Q: What does DFT-PBE give for Ta2ZrCN2 in Cm?
A: The DOS within ~0.4 eV of EF is 0.413 states/eV per atom.

Q: What does CHGNet 0.3.0+D3(BJ) (machine-learned potential) give for 1T-hafnium diselenide in P-3m1 ((0001) in-plane biaxial strain of +3%, no out-of-plane cell relaxation) (remark: without LO-TO splitting)?
A: The ω_max(Γ) is 184 1/cm.

Task: estimate the vdW-DF-cx result for LiNbO3 in C2/m (remark: doubtful: it includes the strain energy of another functional's geometry).
Answer: formation energy per atom -2.70 eV atom⁻¹
Experiment gives LiNbO3 (hexagonal, R3c) a formation enthalpy of -1365.2 kJ/mol (298 K).

Q: What does DFT-PBE give for LiNbO3-type FeTiO3 (remark: doubtful)?
A: The DOS within ~0.2 eV of EF is 0.399 states/eV per atom and the DOS spin polarization near EF is -99.96 %.